First-principles data

We ran r2SCAN+D4 on orthorhombic Rb2K3AuO2Te (Pmm2) (remark: doubtful) and found that its hole effective mass m_h* harmonically averaged over directions is 2.171 m_0.
When Y2CS (R3m) is calculated with DFT-PBEsol (remark: doubtful: the gap is so narrow that the bands may be inverted), the hole effective mass m_h* harmonically averaged over directions is 0.198 m_0.
When rhombohedral Pb4MgSe5 (R-3m) is calculated with DFT-PBEsol, the hole effective mass m_h* harmonically averaged over directions is 0.140 m_0.
We ran DFT (LDA) on cubic LiHfRhSi (F-43m) and found that its hole effective mass m_h* harmonically averaged over directions is 0.918 m_0.
When orthorhombic Hf2N2Te (Immm) is calculated with TPSS, the hole effective mass m_h* harmonically averaged over directions is 0.663 m_0.
We ran DFT-PBEsol on hexagonal RbAgTe (P-6m2) and found that its hole effective mass m_h* harmonically averaged over directions is 0.223 m_0, its polycrystalline shear modulus in the Voigt-Reuss-Hill approximation is 15.06 GPa, its Young's modulus E in the Hill approximation is 38.15 GPa, its elastic modulus C11 is 73.23 GPa and its elastic modulus C12 is 34.12 GPa.
We ran SCAN+rVV10 on orthorhombic SbInO3 (Pna21) and found that its hole effective mass m_h* harmonically averaged over directions is 1.634 m_0.
When Tl2TeCl2Br4 (I4/m) is calculated with rMGGAC, the hole effective mass m_h* harmonically averaged over directions is 2.787 m_0.
When rhombohedral Ca2CuO2I (R-3m) is calculated with DFT-PBEsol, the hole effective mass m_h* harmonically averaged over directions is 0.583 m_0, the polycrystalline shear modulus in the Voigt-Reuss-Hill approximation is 25.29 GPa, the Young's modulus E in the Hill approximation is 66.36 GPa, the elastic modulus C11 is 101.9 GPa and the elastic modulus C12 is 44.76 GPa.
We ran DFT-r2SCAN on rhombohedral Cs2FCl (R-3m) (remark: doubtful) and found that its hole effective mass m_h* harmonically averaged over directions is 2.917 m_0.
We ran DFT-r2SCAN on monoclinic CsMgAuSe2 (P2/c) (remark: doubtful) and found that its hole effective mass m_h* harmonically averaged over directions is 0.557 m_0.
We ran DFT-PBEsol on rhombohedral Y2Ga2Al3As7 (R3m) and found that its hole effective mass m_h* harmonically averaged over directions is 0.252 m_0.
We ran r2SCAN+rVV10 on monoclinic TiZr2S6 (C2/m) and found that its hole effective mass m_h* harmonically averaged over directions is 0.711 m_0.
We ran DFT-PBEsol on Zn2InPN4 (I-4) (remark: doubtful) and found that its hole effective mass m_h* harmonically averaged over directions is 0.956 m_0.
When tetragonal Ba2Sr2As2O (I4/mmm) is calculated with TASK, the hole effective mass m_h* harmonically averaged over directions is 0.396 m_0.
When triclinic ZnScTlSSe3 (P1) is calculated with DFT-r2SCAN, the hole effective mass m_h* harmonically averaged over directions is 0.701 m_0.
We ran DFT-r2SCAN on monoclinic CsHF (C2/m) (remark: doubtful) and found that its hole effective mass m_h* harmonically averaged over directions is 2.185 m_0.
When tetragonal In4BP5 (I-4m2) is calculated with DFT-r2SCAN, the hole effective mass m_h* harmonically averaged over directions is 0.175 m_0.
When triclinic Ag4TeS7 (P1) is calculated with PBEsol+D3(BJ) (remark: doubtful), the hole effective mass m_h* harmonically averaged over directions is 0.705 m_0.
We ran DFT (LDA) on rhombohedral ScAlN2 (R3m) (at p = 8 GPa) (remark: doubtful) and found that its hole effective mass m_h* harmonically averaged over directions is 3.501 m_0.
When tetragonal Fr2MoOI5 (I4mm) is calculated with HLE17 (remark: not the ground state; doubtful), the hole effective mass m_h* harmonically averaged over directions is 1.333 m_0.
When monoclinic Na2LiTl2Br5 (C2/m) is calculated with DFT-r2SCAN, the hole effective mass m_h* harmonically averaged over directions is 0.900 m_0 and the highest zone-center phonon frequency of the computed cell is 211.7 cm-1.
We ran LMBJ on NaYSSe (R3m) and found that its hole effective mass m_h* harmonically averaged over directions is 0.752 m_0.
When tetragonal SrMgO2 (P4/nmm) is calculated with DFT (LDA) (remark: doubtful), the hole effective mass m_h* harmonically averaged over directions is 1.435 m_0.
When cubic Ba3SiO5 (tribarium silicate) (P-43m) is calculated with r2SCAN+D4 (remark: doubtful), the hole effective mass m_h* harmonically averaged over directions is 1.028 m_0.
When rhombohedral NaSbTe2 (R3m) is calculated with OFR2, the hole effective mass m_h* harmonically averaged over directions is 0.519 m_0.
When tetragonal Mg3CdAt8 (I-42m) is calculated with DFT (LDA), the hole effective mass m_h* harmonically averaged over directions is 1.118 m_0 and the mixing enthalpy with respect to P42/nmc MgAt2 and P42/nmc CdAt2 is -0.846 meV/atom.
When Ga2SSe2 (Cc) is calculated with DFT-r2SCAN, the hole effective mass m_h* harmonically averaged over directions is 0.614 m_0.
We ran DFT-r2SCAN on SrTaNO2 (P4mm) and found that its hole effective mass m_h* harmonically averaged over directions is 0.510 m_0.
We ran TASK on tetragonal In5P4As (I-4) and found that its hole effective mass m_h* harmonically averaged over directions is 0.192 m_0.
When orthorhombic Rb2PdF3Cl (Amm2) is calculated with DFT-HSE06 (remark: doubtful), the hole effective mass m_h* harmonically averaged over directions is 2.322 m_0.
We ran r2SCAN+D4 on cubic In8P7As (F-43m) and found that its hole effective mass m_h* harmonically averaged over directions is 0.154 m_0.